Calculated properties

HISS run on N_O defect near the interface between amorphous HfO2 and the amorphous InGaZn4O7 beneath it, mixed Ga/Zn coordination (1 Ga, 2 Zn), 4.0 Å inside a-InGaZn4O7 from interface 2 (remark: one site in one model; a metastable level in HSE06; the glass itself may hold the carrier; not converged with the cell's size; the same calculation in HSE06 missed its lab check) finished: thermodynamic transition level ε(+2/+1) relative to the valence band maximum of amorphous InGaZn4O7 = 2.81 eV